With DFT (r2SCAN), we obtain for a free-standing 0.71 nm thick (100) film of CoSi2 (Fm-3m) (5 atomic layers, both faces Si-terminated, with 7.1 O atoms/nm² adsorbed in an ordered layer on the top face, 300 K, current along [011], by projection on atomic spheres) a fraction of the ballistic conductance carried by the adsorbed O atoms of 5.1 %, a layer-resolved ballistic conductance fraction (layer 1 from the top, Si plane) of 11.6 %, a layer-resolved ballistic conductance fraction (layer 2 from the top, Co plane) of 28.8 %, a layer-resolved ballistic conductance fraction (layer 3 from the top, Si plane) of 5.6 %, a layer-resolved ballistic conductance fraction (layer 4 from the top, Co plane) of 31.2 % and a layer-resolved ballistic conductance fraction (layer 5 from the top, Si plane) of 17.7 %. Calculations on the reaction O-H* + ZnEt2 → O-ZnEt* + C2H6 (first ligand exchange) on amorphous InGaZnO<sub>4</sub> with 6.9 OH/nm² (surface cell area 1.16 nm²) with HSE06-D3(BJ)//r2SCAN+rVV10 (remark: r2SCAN+rVV10 missed its lab check on barriers; one patch of a glass that a learned potential made) yield an activation energy from the adsorbed state of 0.59 eV, a ΔE<sub>TS</sub> with reactants at infinite separation as reference of -0.68 eV, a ΔE‡_rev (adsorbed products) of 1.19 eV and a max(E<sub>j</sub> − E<sub>i</sub>) over all states i and later states j of the reaction path, including the desorbed state of 0.59 eV. With DFT (PBEsol), we obtain for a SrTiO<sub>3</sub>–LaAlO<sub>3</sub> perovskite superlattice with (001) orientation (period of 1 + 1 cation planes, relaxed to zero stress, P4bm symmetry, axes a<sub>pc</sub> ≤ b<sub>pc</sub>) (remark: not checked against measurements) a lattice parameter along the a axis of 3.817 Å, a cell length b of 3.817 Å, a cell parameter along the c axis of 3.864 Å, a cell volume per formula unit of 56.30 Å³ and an average bond angle at the anions bridging octahedra of 170.1 deg. Calculations on a Si dangling bond (backed by two Si and one Ge, a centre of the Pb family) near the interface of SiO2 on Si0.75Ge0.25(001) strained to Si (0.9 Å into the Si0.75Ge0.25 from interface 1, total charge 0, reaction: Si-Cl + H2O → Si-OH + HCl) with hybrid DFT (HSE06) (remark: one path at one site in one model; not checked against measurements) yield an IS energy vs. isolated neutral passivated site + H<sub>2</sub>O(g) of 0.34 eV, a transition state (TS) energy with the non-interacting neutral passivated defect and H<sub>2</sub>O gas molecule as the reference of 1.00 eV and a ΔE of the final state (reference: passivated site alone at q = 0 and free H<sub>2</sub>O) of 0.81 eV. Calculations on polar orthorhombic (Pca21) ZrO2 with B on 6.25% of the cation sites and compensating vacancies on 1.56% of the O sites (stress-free, one quasi-random Zr30B2O63 cell, uniform polarization reversal through the tetragonal structure) with DFT (r2SCAN) (remark: not checked against measurements; the tetragonal structure is distorted) yield a total energy change on polarization reversal with the dopant configuration frozen of 6.9 meV per formula unit and a spontaneous polarization P<sub>s</sub> (half the switched charge along c) of 44.3 μC/cm². Calculations on the reaction Co(iPr-amd)* → Co* + iPr-amd* on Co(0001) (iPr-amd: N,N'-diisopropylacetamidinate) with rev-vdW-DF2 (remark: this method puts whole depositions too far uphill) yield a surface reaction energy ΔE, each adsorbate in its own cell of 0.10 eV. With harmonic transition-state theory on rev-vdW-DF2, we obtain for CH<sub>3</sub>CN* → CH<sub>2</sub>CN* + H* on Cu(111) (remark: this method missed its lab check on barriers) a log10 of the forward rate constant in s⁻¹ at 200 °C of 0.6, a log10 of the forward rate constant in s⁻¹ at 300 °C of 2.6, a log10 of the forward rate constant in s⁻¹ at 400 °C of 4.1, a log10 of the reverse rate constant in s⁻¹ at 300 °C, per site at unit coverages of 7.5 and a log10 of the fraction of gas-phase collisions with the surface that lead to reaction at 300 °C of -8.6. With transition-state theory on ωB97M-V//r2SCAN+rVV10, we obtain for the etch step (*Ge)2SiCl2 + HCl(g) → (*Ge)SiCl3 + *GeH (HCl breaking the Si-Ge back bond; once the site has reacted with 1 Cl2; Ge in place of three of the site's Si neighbours) on Si(100)-(2×1), with one Cl on each dimer atom (1.18 nm² cell) (remark: r2SCAN+rVV10 missed its lab check on barriers; a lower path may exist; includes the strain of a crowded layer) a log10 of the pseudo-first-order rate constant in s⁻¹ per free site, from the gas at 1 Torr and 25 °C of -30.0, a log10 of the pseudo-first-order rate constant in s⁻¹ per free site, from the gas at 1 Torr and 250 °C of -16.2, a log10 of the pseudo-first-order rate constant in s⁻¹ per free site, from the gas at 1 Torr and 600 °C of -8.7, a log10(k/s⁻¹) from the adsorbed state at 25 °C of -24.3 and a log10(k/s⁻¹) from the adsorbed state at 250 °C of -9.5. With r2SCAN+rVV10//rev-vdW-DF2, we obtain for the (010) facet of orthorhombic hafnium monosilicide (HfSi) (Pnma, No. 62) (axes: 6.9 × 3.8 × 5.2 Å) (remark: not checked against measurements) a γ<sub>surf</sub> of 2.2 J m⁻². With LAK, we obtain for an O vacancy in a stack of amorphous ZrO2 between Pt(111) electrodes (2.1 Å from the electrode's outer plane at interface 1, at a site bonded to 1 Pt + 3 Zr, 9.9×10¹³ per cm²) (remark: one site in one model; run without spin) a number of electrons transferred from the defect to the electrode (Bader) of 0.94. Calculations on a peroxo defect of charge +2 arising from hole self-trapping in noncrystalline In-Ga oxide (In:Ga molar ratio 1:1) (on atoms at most a few Å from an O site at the VB maximum, starting bond distances to Ga/In/In = 1.85/2.06/2.16 Å) with DD-PBE0 (remark: a learned potential made the glass; not checked against measurements, and a related check on crystals missed; one site in one model) yield an E<sub>c</sub> − ε(+2/0) of 2.07 eV and an ε(+2/0) − E<sub>v</sub> of 1.64 eV. With rev-vdW-DF2, we obtain for Pt(MeCp)(CH3)3 adsorbed on Si-terminated PtSi(011) (axes b < a < c) precovered with 3.8 N(CH3)2 per nm² (1.58 nm² surface supercell) (remark: this method missed its lab check on clean surfaces; it binds differently on the clean surface) a ΔE<sub>ads</sub> relative to the clean surface (positive = weaker adsorption) of 0.51 eV. Calculations on a freestanding (0001) thin film (t = 1.11 nm) of hexagonal molybdenum monophosphide (MoP) (P-6m2, No. 187) (7 atomic layers, Mo-terminated on both sides, ordered N adlayer of 5.5 atoms/nm² on the top surface, T = 300 K, transport along [11-20]) with DFT (r2SCAN) (remark: not checked against measurements) yield a ballistic conductance per width G/W at -0.2 eV relative to the Fermi level of 7.22 G₀/nm, a ballistic conductance per width G/W at -0.1 eV relative to the Fermi level of 6.30 G₀/nm, a ballistic conductance per width G/W at +0.1 eV relative to the Fermi level of 5.84 G₀/nm and a ballistic conductance per width G/W at +0.2 eV relative to the Fermi level of 4.77 G₀/nm. Calculations on the reaction AsH3(g) → AsH2* + H* (dissociative adsorption; AsH2 goes to the Si atom and H to the Ge atom) at two bonded surface atoms (bare Si and bare Ge) on otherwise H-covered Si(110) (1.25 nm² cell) with HSE06-D3(BJ)//r2SCAN+rVV10 (remark: r2SCAN+rVV10 missed its lab check on barriers) yield an activation energy from the adsorbed state of 0.63 eV, a ΔE<sub>TS</sub> with reactants at infinite separation as reference of -0.35 eV and a backward reaction barrier of 1.90 eV. With rev-vdW-DF2, we obtain for decomposition of adsorbed CHC to adsorbed CH and adsorbed atomic carbon on the Ni(111) surface (remark: this method missed its lab check) a forward activation barrier from the adsorbed reactant of 1.30 eV. Calculations on interstitial O in an Mo(110)-electroded amorphous SiO<sub>2</sub> stack with an areal O excess of 1.8 nm⁻² (7.6 Å from the electrode's outer plane at interface 1, in the amorphous SiO<sub>2</sub>, 8.9×10¹³ per cm²) with hybrid DFT (HSE06) (remark: one site in one model; the defect moves or rebonds away from this site; includes another atom's leaving its site; includes a wider rearrangement of the stack; a lone defect's would differ; only one void was searched; not checked against measurements) yield a formation energy at the metal gate Fermi level, chemical potential from O<sub>2</sub> molecules of -3.61 eV. With r2SCAN-D4//ωB97X-D3(BJ), we obtain for the gas-phase dissociation GaMe2(OiPr) → GaMe(OiPr) + CH3 (remark: not checked against measurements) an energy required to break the bond at T = 0 K of 2.92 eV. With scalar-relativistic CCSD(T), we obtain for an isolated O⁰–Zr⁰ atom pair (vs. E<sub>cm</sub>, classical scattering on the repulsive part of V(r), lowest state found) (remark: not checked against measurements) a transport cross section at 100 eV of 2.54 Å². With transition-state theory on r2SCAN+rVV10, we obtain for one adsorbed Co atom on an Al(111) substrate (remark: this method missed its lab check on barriers; functionals disagree on its spin) a single-path hopping rate in the most favorable direction at 25 °C of 3.8e+10 s⁻¹ and a single-path hopping rate in the most favorable direction at 100 °C of 9.6e+10 s⁻¹. With PBE0-D3(BJ), we obtain for the gas-phase reaction Ni(Me-amd)2 → Ni(Me-amd) + Me-amd (Me-amd: N,N'-dimethylacetamidinate) (remark: not checked against measurements) a ΔH<sub>r</sub>(T = 298 K) of 343.9 kJ/mol and a reaction entropy at 298 K and 1 bar of 208 J/(mol K). Calculations on N<sub>O</sub>–Mg<sub>Si</sub> in alpha-quartz silicon(IV) oxide (charge +2, C1 symmetry, atom: the defect's N, with 2 O as neighbours) with DFT (r2SCAN) yield an Einstein frequency along the stiffest axis (all other atoms fixed) of 950 cm^-1, a single-atom vibrational frequency along the axis of intermediate stiffness with all other atoms frozen of 462 cm^-1 and a lowest principal Einstein frequency of the atom with the rest of the lattice held fixed of 258 cm^-1. Calculations on the appearance of Cl⁺ from gaseous InCl<sub>2</sub>(NiPr<sub>2</sub>) under electron impact (co-products: InCl(NiPr<sub>2</sub>) + 2 e⁻) with r2SCAN-D4//ωB97X-D3(BJ) (remark: not checked against measurements) yield a thermochemical threshold E<sub>th</sub>(0 K) of 16.65 eV. Calculations on monoclinic (P21/c) HfO2 with Al on 6.25% of the cation sites and compensating vacancies on 1.56% of the O sites (clamped to the polar phase's (001) plane at -2% biaxial strain, in its own lowest orientation, one quasi-random Hf30Al2O63 cell) with HSE06 on r2SCAN+rVV10 geometries (remark: not checked against measurements) yield a theoretical E<sub>gap</sub> (counting any defect levels) of 5.6 eV. With binary-encounter-Bethe (BEB) theory on Hartree-Fock orbitals with an ωB97M-V threshold, we obtain for gaseous Mo(NtBu)H2 (name: (tert-butylimido)dihydridomolybdenum) (remark: not checked against measurements; Hartree-Fock's electronic state may differ from DFT's) a total electron ionization cross section at 70 eV of 17.5 Å², a total electron ionization cross section at 100 eV of 17.1 Å², a total electron ionization cross section at 200 eV of 13.6 Å², a total electron ionization cross section at 500 eV of 8.02 Å² and a total electron ionization cross section at 1000 eV of 4.87 Å². With CCSD(T)//ωB97X-D3(BJ), we obtain for gas-phase negative ion formation via e⁻ + MoCl<sub>2</sub>Br → MoCl<sub>2</sub> + Br⁻ (remark: not checked against measurements) a thermochemical threshold E<sub>th</sub>(0 K) of 0.05 eV. Calculations on a free-standing (111) film of 5 cation layers cut from non-polar orthorhombic (Pbcn) ZrO2 (indexed on a 5.0 × 5.6 × 5.2 Å cell, in-plane lattice relaxed, with areas as cut, bare) with r2SCAN+rVV10 (remark: not checked against measurements; the Pbcn crystal isn't quite a minimum; the film left that phase as it relaxed, and what it became depends on the search) yield an average cation Bader charge in cation layer 1 from the surface (averaged over both surfaces) of 2.65 e, an average cation Bader charge in cation layer 2 from the surface (averaged over both surfaces) of 2.66 e and an average cation Bader charge in cation layer 3 from the surface (averaged over both surfaces) of 2.66 e. Calculations on Fe<sub>i</sub> in cubic carbon (C) (Fd-3m, No. 227) (-1 charge state with 1 unpaired e⁻) with DFT (PBEsol) (remark: rough, as its spin state depends on the k-points; sensitive to a small gap between the defect's levels) yield a radial force constant of the shortest Fe–C pair of 33.9 eV/Å², a k<sub>stretch</sub>(Fe–C) for the 2nd–4th closest C atoms to Fe of 19.3 eV/Å², a k<sub>stretch</sub>(Fe–C) for the 5th nearest C of 20.5 eV/Å², a k<sub>stretch</sub>(Fe–C) for the 6th–7th nearest C of 22.1 eV/Å² and a k<sub>stretch</sub>(Fe–C) for the 8th–9th nearest C of 7.5 eV/Å². With ωB97M-V//ωB97X-D3(BJ), we obtain for gaseous BaS (name: barium monosulfide) a change in cation energy upon geometry optimization from the neutral structure of -0.25 eV and a ΔE<sub>relax</sub> (anion, neutral geometry → anion geometry) of -0.09 eV. With LAK on r2SCAN geometries, we obtain for an O atom (bonded to 3 Ga; 3.66 Å from the defect) at interstitial H (charge +1; as a hydroxyl; nearest metals Ga at 2.4 Å, In at 2.5 Å, Ga at 2.5 Å, In at 2.6 Å and In at 3.3 Å) in In-Ga-O in the amorphous phase (In:Ga at. ratio 3:1) (remark: such values missed their lab check; a learned potential made the glass) a ¹⁷O quadrupolar coupling constant C_Q of 3.30 MHz. With DFT (r2SCAN), we obtain for polar orthorhombic (Pca21) Hf0.5Zr0.5O2 with Te on 3.12% of the cation sites (stress-free, one quasi-random Zr16Hf15TeO64 cell, uniform polarization reversal through the tetragonal structure) (remark: the same calculation in r2SCAN+rVV10 missed its lab check; real films switch at far lower fields) an ideal coercive field from the steepest point of the switching energy profile, forward of 17.8 MV/cm and an intrinsic coercive field from the maximum slope of the switching path, backward of 16.8 MV/cm. With optB86b-vdW on r2SCAN geometries, we obtain for Ag on Al's site in RuAl (Pm-3m) (rich limits set by the pure elements or spontaneous vacancies, ignoring other compounds) (remark: not checked against measurements) a dissolution energy of Ag from bulk Ag (Ru-rich) of 2.02 eV and a dissolution energy of Ag from bulk Ag (Al-rich) of 3.27 eV. Calculations on the aqueous cleavage of the Si-N bond of Si(NH2)3-NHBH2 (a cluster model of SiBN) by HF with H3O⁺ (3 further explicit waters, etchant at 1 mol/L, its parts already together, associative path) with r2SCAN-D4/SMD//B3LYP-D4 (remark: this method missed its lab check) yield a ΔG‡ of TS4 measured from the separated reactants (Si–F bond-forming step, 25 °C) of -80.0 kJ/mol, a Gibbs free energy of the fourth intermediate (adduct) relative to the separated reactants at 25 °C of -164.5 kJ/mol, a Gibbs energy of the fifth transition state relative to the separated reactants (Si-N breaks and 2 H transfers, 25 °C) of -54.0 kJ/mol and a Gibbs free energy of the product complex relative to the separated reactants at 25 °C of -166.8 kJ/mol.